First-principles data

formula	symmetry	case	theory	remark	result	expt.
orthorhombic HfNb₃C₄	Cmmm	Ta at the Nb position (site 1 of 2), 1/12 substitution	MACE-MPA-0 (machine-learned potential)	-	substitutional energy -0.28 eV	-
(112̄0) rhombohedral BaAu₃Si surface	R3m	16.9 Å thin film	HSE03	doubtful: the cells may differ in a second way, such as a distortion that only some of them made, so their differences needn't come from the stated change	electronic density of states near the Fermi level (within about 0.2 eV) 0.321 states/eV per atom	-
tetragonal MgTi₂Ga₂	P4/mbm	-	r²SCAN+rVV10	-	electronic density of states near the Fermi level (within about 0.2 eV) 0.582 states/eV per atom	-
rhombohedral MgMoF₆	R3̄	-	BLYP	-	electronic density of states near the Fermi level (within about 0.4 eV) 0.509 states/eV per atom; spin polarization near EF 100 %; highest spin magnetic moment among all atomic sites 1.576 μB	-
(100) tetragonal Fe₂ZrSi₂ surface	I4/mmm	7.6 Å thin film	optB88-vdW	-	electron work function 4.50 eV	-
trigonal GeSi₅C₅Sn	P3	vanadium at the Si position (site 1 of 3), 1/15 substitution	r²SCAN+D3(BJ)-ATM	doubtful: it includes the strain energy of another functional's geometry	substitutional energy 1.43 eV	-
(010) monoclinic AuAg₃ surface	C2/m	8.6 Å thin film	DFT-LDA	-	electronic density of states near the Fermi level (within about 0.2 eV) 0.291 states/eV per atom	-
Ba₅Sr₂	-	thin film exposing the (112̄0) face, film thickness ~10 Å, {110}-oriented with respect to the parent cubic axes	GGA-PBEsol	-	electron work function 2.50 eV	-
(100) tetragonal RhAl₈ surface	I4/mmm	12.6 Å thin film	HSE06 hybrid DFT	-	calculated band gap 0.00 eV	-
6H-zinc sulphide	-	-	rSCAN	-	calculated maximum gap around the Fermi energy 2.724 eV; calculated ε(lowest unoccupied) − ε(highest occupied) 2.724 eV	band gap 3.84 eV (6H)
Ba2ZnGa3Al4	P-4m2	-	r²SCAN+SOC	-	electronic density of states near the Fermi level (within about 0.4 eV) 0.271 states/eV per atom	-
monoclinic NbPtS₂Se₂	Pm	two-dimensional (2D) nanosheet, 1-layer slab	GGA-PBEsol	doubtful	electron work function 5.07 eV	-
Ru3Co5	Cmm2	neutral Co vacancy (next to 8 Co and 4 Ru), 32-atom cell, Ru-rich	r2SCAN meta-GGA	-	formation energy E_f 2.09 eV	-
MgHgZnS3	P3m1	-	r2SCAN meta-GGA	-	calculated maximum gap around the Fermi energy 1.338 eV; calculated ε(lowest unoccupied) − ε(highest occupied) 1.338 eV	-
(110) monoclinic Mn₂Zn₅ surface	C2/c	8.6 Å thin film	GGA-PBEsol	not the ground state	magnetic moment 0.87 μB/atom	-
In3SbTe2	Immm	(100) surface, 8.6 Å film	GGA-PBEsol	-	specific surface energy 0.43 J m⁻²	-